When ZrSSe in P3̄m1 is calculated with r2SCAN+D3(BJ), the C33 is 38.69 GPa, the C44 is 10.63 GPa and the Voigt-Reuss-Hill Poisson ratio ν_VRH is 0.221. We ran vdW-DF-cx on wurtzite MgSe in P6₃mc and found that its C33 is 65.55 GPa, its C44 is 13.89 GPa, its Voigt-Reuss-Hill Poisson ratio ν_VRH is 0.359, its aggregate compressional wave velocity VP is 4.508 km s⁻¹, its isotropic aggregate VS is 2.116 km s⁻¹ and its Debye temperature from elastic wave velocities is 236.3 K. We ran PBEsol on α-Ge₃N₄ and found that its C33 is 320.4 GPa and its C44 is 84.42 GPa. When Ba₂HfZrO₆ in P4/mmm is calculated with AM05, the C33 is 321.4 GPa, the C44 is 92.21 GPa, the Voigt-Reuss-Hill Poisson ratio ν_VRH is 0.235, the aggregate compressional wave velocity VP is 6.373 km s⁻¹, the isotropic aggregate VS is 3.751 km s⁻¹ and the Debye temperature from elastic wave velocities is 506.7 K. When ZnCdSeTe in P3m1 is calculated with PBEsol, the C33 is 93.17 GPa, the C44 is 15.03 GPa, the Voigt-Reuss-Hill Poisson ratio ν_VRH is 0.337, the aggregate compressional wave velocity VP is 3.658 km s⁻¹, the isotropic aggregate VS is 1.814 km s⁻¹ and the Debye temperature from elastic wave velocities is 199.4 K. When Hg₂Zn₂S₃Se in P3m1 is calculated with PBEsol, the C33 is 120.6 GPa, the C44 is 18.73 GPa, the Voigt-Reuss-Hill Poisson ratio ν_VRH is 0.349, the aggregate compressional wave velocity VP is 3.820 km s⁻¹, the isotropic aggregate VS is 1.839 km s⁻¹ and the Debye temperature from elastic wave velocities is 216.2 K. When CdI2-type ZrSe₂ (in the SnSe₂ lattice) is calculated with vdW-DF-cx, the C33 is 43.96 GPa, the C44 is 14.29 GPa and the Voigt-Reuss-Hill Poisson ratio ν_VRH is 0.202. When CdZnSn₂O₆ in R3 is calculated with PBE, the C33 is 157.7 GPa, the C44 is 18.27 GPa and the hole effective mass (harmonic mean over directions) is 2.750 m_0. We ran PBE on MgCd₃Se₂Te₂ in P3m1 and found that its C33 is 63.73 GPa, its C44 is 11.83 GPa, its Voigt-Reuss-Hill Poisson ratio ν_VRH is 0.343, its aggregate compressional wave velocity VP is 3.394 km s⁻¹, its isotropic aggregate VS is 1.659 km s⁻¹ and its Debye temperature from elastic wave velocities is 174.2 K. When MgBr₂ in R3̄m (in the MgCl₂ lattice) is calculated with LDA, the C33 is 121.3 GPa, the C44 is 33.98 GPa and the Voigt-Reuss-Hill Poisson ratio ν_VRH is 0.309. We ran LDA on Hg₃SeTe₂ in P3m1 (remark: doubtful) and found that its C33 is 83.70 GPa and its C44 is 11.07 GPa. We ran PBE on 6H-SiC (input structure in space group P63mc) and found that its C33 is 531.5 GPa and its C44 is 158.6 GPa. In the lab, it shows a C33 of 564 GPa (6H, 300 K, ultrasonic resonance) and a C44 of 168 GPa (6H, 70 to 300 K). We ran RPBE on wurtzite GaP and found that its C33 is 159.7 GPa, its C44 is 39.06 GPa, its Voigt-Reuss-Hill Poisson ratio ν_VRH is 0.228, its Vickers hardness (empirical model) is 7.183 GPa, its aggregate compressional wave velocity VP is 5.927 km s⁻¹ and its isotropic aggregate VS is 3.521 km s⁻¹. Experimentally, GaP (F-43m) has a Knoop hardness of 9.45 GPa (25 g load, varies by ±1550 MPa with indenter orientation), a longitudinal speed of sound of 6.33 km/s and a transverse speed of sound of 3.75 km/s. Experimentally, GaP (zincblende, F-43m) has a Poisson's ratio of 0.307. We ran PBE on Mg₂CdSbCl₃ in P4/mmm (in the Mg₂CdAsCl₃ lattice) and found that its C33 is 152.1 GPa and its C44 is 21.22 GPa. When TiNbB₄ in P6/mmm is calculated with r2SCAN, the C33 is 466.3 GPa, the C44 is 255.1 GPa, the Voigt-Reuss-Hill Poisson ratio ν_VRH is 0.155, the aggregate compressional wave velocity VP is 10.31 km s⁻¹, the isotropic aggregate VS is 6.590 km s⁻¹ and the Debye temperature from elastic wave velocities is 1042 K. We ran PBEsol on BeSeO₄ in I4̄ and found that its C33 is 67.33 GPa, its C44 is 28.97 GPa, its Voigt-Reuss-Hill Poisson ratio ν_VRH is 0.165, its aggregate compressional wave velocity VP is 4.467 km s⁻¹, its isotropic aggregate VS is 2.830 km s⁻¹ and its Debye temperature from elastic wave velocities is 393.3 K.